First-principles data

* wurtzite AlN [No. 186], aluminum self-interstitial (Al_i), net magnetization 1 μB (q = 0), 0 μB (q = -1), metastable geometry for q = -1: r2SCAN (remark: such values missed their lab check) FWHM at 0 K of the luminescence from hole capture by a centre of charge -1 0.52 eV
* 4H-SiC [No. 186], chlorine-carbon pair (ClC–CSi), hk configuration, C(h) and Si(k) sites, total magnetic moment 1 μ_B for q = 0 and 0 μ_B for q = -1: DD-r2SCAN (remark: the same atoms are lower as another defect; depends on the cell's size; such values missed their lab check) FWHM at 0 K of the luminescence from hole capture by a centre of charge -1 0.50 eV
* m-HfO2, tantalum-barium pair (TaHf–BaHf), total spin moment of 1 μB in the -2 charge state and 2 μB in the -3 charge state: r2SCAN (remark: the spin is unsure; the pair isn't bound at some charges; one charge would lose its carrier to a band; the host also self-traps holes; such values missed their lab check) FWHM at 0 K of the luminescence from hole capture by a centre of charge -3 0.47 eV
* β-Si3N4, carbon-carbon pair (CSi–CSi), net magnetization 1 μB (q = -1), 0 μB (q = -2), metastable geometry for q = -1: DD-r2SCAN (remark: one charge is never the lowest (negative U); such values missed their lab check) luminescence band width at 0 K for capture of an electron by the defect with charge -1 0.69 eV, FWHM at 0 K of the luminescence from hole capture by a centre of charge -2 0.63 eV
* c-Si, indium-aluminum pair (InSi–AlSi), total spin moment of 0 μB in the 0 charge state and 1 μB in the -1 charge state: DD-r2SCAN (remark: such values missed their lab check) luminescence band width at 0 K for capture of an electron by the defect with charge 0 0.17 eV, FWHM at 0 K of the luminescence from hole capture by a centre of charge -1 0.13 eV
* beta-Ga2O3 [C2/m], Pd on Ga's site, on the Ga site with 6 O neighbours at a mean 2.00 Å, net spin 0 μB at charge +1 and 1 μB at charge 0: DD-r2SCAN (remark: the host also self-traps holes; such values missed their lab check) FWHM at 0 K of the luminescence from hole capture by a centre of charge 0 0.59 eV
* α-Al2O3 [R-3c], interstitial Mo, net spin 1 μB at charge +1 and 0 μB at charge 0: HISS (remark: such values missed their lab check) luminescence band width at 0 K for capture of an electron by the defect with charge +1 0.75 eV, FWHM at 0 K of the luminescence from hole capture by a centre of charge 0 0.76 eV